DFT results

Be3MgS6Zn2 [Pna21]; r²SCAN; formation energy per atom -1.19 eV/atom
B20 ReSi; GGA-PBEsol; formation energy per atom -0.36 eV/atom [lab value: formation enthalpy -52.7 kJ/mol (cubic, 298 K, uncertainty 20.9 kJ/mol)]
RbSe6TaW2 [P63/mcm]; r2SCAN+rVV10; formation energy per atom -0.87 eV/atom
W5ReSi12 [Cmmm]; r²SCAN; formation energy per atom -0.30 eV/atom
Br2SZn [C2]; r²SCAN; formation energy per atom -0.77 eV/atom
sinoite (N2OSi2); GGA-PBEsol; formation energy per atom -1.73 eV/atom [lab value: formation enthalpy -887.5 kJ/mol (sinoite, 298.15 K)]
N9Si3Ti7 [P3m1]; r²SCAN; formation energy per atom -1.58 eV/atom
CoNi2V [Cmcm]; r²SCAN; formation energy per atom -0.16 eV/atom